Simulation summary

hexagonal MoTe2(0001) deposited on SiC(110) [F-43m], fit 3 | r2SCAN+rVV10 | work of separation: 0.496 J/m² | shortest distance across: 2.99 Å | interface dipole: -0.713 eV
P-3m1 TiSe2(0001) on C2/c YNbO4(010) | r2SCAN+rVV10 (remark: this method failed a lab check: work of separation) | work of separation: 0.269 J/m²
WSe2(0001) covered by LaSb(100) | r2SCAN+rVV10 with HSE06 band edges (remark: this method failed a lab check: a barrier's change between two metals on one substrate) | electron barrier: 0.342 eV | hole barrier: 1.07 eV
Ni on a GaP(100) substrate | r2SCAN with HSE06 band edges (remark: this method failed a lab check: a barrier's change between two contacts on one III–V crystal; this method failed a lab check: a barrier's change between two nitrides or other such compounds on Si or Ge) | electron barrier: 1.19 eV | hole barrier: 1.05 eV [measured: Ni on GaP: Schottky barrier for electrons 1.27 eV (300 K, n-type, highest reported value)]
Bi2S3(100) deposited on GdGaO3(001) | r2SCAN+rVV10 | work of separation: 0.821 J/m² | shortest distance across: 2.44 Å | interface dipole: -0.0713 eV
L12 Cu3Au(110) surface | r²SCAN | surface energy: 1.54 J/m2
Ho on AlSb(001) | r²SCAN | interface energy: -1.92 J/m²
NbIr(110) deposited on ZnSe2(100) | r2SCAN+rVV10 | shortest distance across: 2.46 Å | interface dipole: -0.515 eV
LiCoO2(0001) deposited on FeSe2(001) | r2SCAN+rVV10 | work of separation: 0.707 J/m² | shortest distance across: 2.68 Å | interface dipole: -2.68 eV
SrAgP(10-14) covered by InTe(100), fit 2 | r2SCAN+rVV10 with HSE06 band edges (remark: this method failed a lab check: a barrier's change between two metals on one substrate) | electron barrier: 1.04 eV | hole barrier: -0.100 eV
Gd2O3(110)/zinc-blende BN(110) heterojunction | r2SCAN+rVV10 with HSE06 band edges (remark: 4f levels left out) | valence offset (film less substrate): -1.03 eV | conduction offset (film less substrate): -1.43 eV
BeO(10-10)/BAsO4(100) heterojunction | r2SCAN+rVV10 with HSE06 band edges | valence offset (film less substrate): 3.81 eV | conduction offset (film less substrate): 6.66 eV
P4/mmm TiAl(110) on P-62m SrAs(10-10) | r2SCAN+rVV10 (remark: this method failed a lab check: work of separation) | work of separation: 1.59 J/m²
antimonene/In2Se3-tet van der Waals heterostructure | r2SCAN+rVV10 | binding energy: 11.6 meV/Å² | spacing: 3.67 Å | interface dipole: -0.0411 eV
Ba2MgWO6(111)/AlGa3N4(010) [wurtzite (11-20)] heterojunction | r2SCAN+rVV10 with HSE06 band edges | valence offset (film less substrate): -1.11 eV | conduction offset (film less substrate): -0.549 eV
Fm-3m Ag(100) on Pm-3m NbO(100) | r2SCAN+rVV10 | work of separation: 2.72 J/m² | shortest distance across: 2.58 Å | contact potential: 0.985 eV